DFT results

Q: What does ωB97M-V/C-PCM//B3LYP-D4 give for NH3-assisted hydrolysis of the Si–N bond in the silicon nitride cluster model Si(NH2)(OH)2-NH2 in aqueous solution (extra explicit waters: 3, etchant: 1 M, mechanism: associative) (remark: this method missed its lab check; in ωB97M-V/SMD it lies below a neighboring minimum, so is no barrier from that side)?
A: The Gibbs free energy of the second transition state (H transfer) relative to the separated reactants at 25 °C is 25.2 kJ mol⁻¹.

Task: estimate the LC-ωPBE-D3(BJ)/SMD//B3LYP-D4 result for the aqueous cleavage of the Si-Br bond of Si(SiH3)3-Br (a cluster model of silicon after a halogen's etch) by HF2⁻ (1 further explicit water, etchant at 1 mol/L, associative path) (remark: this method missed its lab check; no saddle was found, so a constrained structure stands in for it; with so few waters the separated reactants lie too high, so the etchant seems too reactive).
Answer: ΔG‡(TS2) with respect to the separated reactants for Si–Br bond scission at 25 °C 1.1 kJ mol⁻¹

Task: estimate the LC-ωPBE-D3(BJ)/SMD//B3LYP-D4 result for the aqueous cleavage of the Si-O bond of SiH(SiH3)2-OH (a cluster model of silicon) by F⁻ (extra explicit waters: 3, etchant: 1 M, mechanism: associative) (remark: this method missed its lab check; in ωB97M-V/SMD it lies below a neighboring minimum, so is no barrier from that side).
Answer: relative Gibbs energy of TS2 at 25 °C (Si-O cleavage and 2 H transfers, separated reactants set to zero) 86.8 kJ mol⁻¹

Task: estimate the LC-ωPBE-D3(BJ)/SMD//B3LYP-D4 result for the reaction Si(SiH3)(OH)2-SiH3 + OH⁻ (Si-Si cleavage, aqueous, Si cluster model) (extra explicit waters: 4, etchant: 1 M, mechanism: associative) (remark: this method missed its lab check; in ωB97M-V/SMD it lies below a neighboring minimum, so is no barrier from that side).
Answer: ΔG‡ of TS2 (Si–Si scission, 25 °C) measured from the separated reactants 26.6 kJ mol⁻¹

Q: What does PBE0-D3(BJ)/SMD//B3LYP-D4 give for the aqueous cleavage of the Si-O bond of Si(CH=CH2)(CH3)2-OSiH3 (a cluster model of a silylated oxide or low-k film) by HF (3 further explicit waters, etchant at 1 mol/L, associative path) (remark: this method missed its lab check; in ωB97M-V/SMD it lies below a neighboring minimum, so is no barrier from that side)?
A: The relative Gibbs energy of TS2 at 25 °C (Si-O cleavage and 2 H transfers, separated reactants set to zero) is 98.2 kJ mol⁻¹.